Simulation summary

When a (210)-oriented ZrNi₄As₂ surface (#136) (ISPIN = 1) is calculated with DFT (LDA), the surface energy per unit area is 1.97 J m⁻².

We ran DFT (r2SCAN) on a (311)-oriented double perovskite Ba₂SmSbO₆ surface (remark: may be polar) and found that its surface energy per unit area is 1.46 J m⁻².

When Ag2SnF8 (C2/m) is calculated with DFT (r2SCAN), the total magnetic moment per atom is 0.00 μB per atom.

We ran DFT (r2SCAN) on the (100) surface of NaCu4Cd2ZnGa4 (P4/mbm) and found that its workfunction is 3.93 eV.